{"compound": "reaction Ir(CH2CHCHCH2)(Cp)* → Ir(CH2CHCHCH2)* + (Cp)* on Ir(211) precovered with 7.7 NH per nm²", "system": "supercell area of 1.82 nm²", "method": "r²SCAN+rVV10//rev-vdW-DF2", "remark": "the same calculation in rev-vdW-DF2 missed its lab check on clean surfaces' barriers", "activation energy from the adsorbed reactant [eV]": 1.00}
{"compound": "CH3CH(CH3)OH* → CH3CH(CH3)O* + H* on Ru(0001) already carrying 9.8 × 10¹⁴ CO/cm²", "system": "supercell area of 1.02 nm²", "method": "optB88-vdW//rev-vdW-DF2", "remark": "the same calculation in rev-vdW-DF2 missed its lab check on clean surfaces' barriers; the barrier may be too high, as the path starts above the reactants' lowest state", "activation energy from the adsorbed reactant [eV]": 1.07, "transition-state energy relative to that on the clean surface, both referenced to the gas phase [eV]": 0.12}
{"compound": "NH3* → NH2* + H* on EtCp-precovered Rh(211) (1.7 EtCp/nm²)", "system": "supercell area of 1.78 nm²", "method": "optB88-vdW//rev-vdW-DF2", "remark": "the same calculation in rev-vdW-DF2 missed its lab check on clean surfaces' barriers", "activation energy from the adsorbed reactant [eV]": 1.01, "reverse activation barrier from the separately adsorbed products [eV]": 1.39}